First-principles data

Ag3FeF7 in Cm, Pd_Ag center (7-fold site), 1 in 9
functional: PBEsol+DMFT
long-time d-shell moment in the paramagnet (maximum over sites): 4.822 Bohr magnetons
largest instantaneous d-shell magnetic moment: 4.839 Bohr magnetons

VNbO4 in I-4m2
functional: PBEsol+DMFT
long-time d-shell moment in the paramagnet (maximum over sites): 1.943 Bohr magnetons
largest instantaneous d-shell magnetic moment: 2.169 Bohr magnetons

kusachiite (copper bismuth oxide)
functional: PBEsol+DMFT
remark: not the ground state
long-time d-shell moment in the paramagnet (maximum over sites): 0.813 Bohr magnetons
largest instantaneous d-shell magnetic moment: 0.929 Bohr magnetons

NiBa3Ge2O8 in P-3m1
functional: PBEsol+DMFT
long-time d-shell moment in the paramagnet (maximum over sites): 1.887 Bohr magnetons
largest instantaneous d-shell magnetic moment: 1.918 Bohr magnetons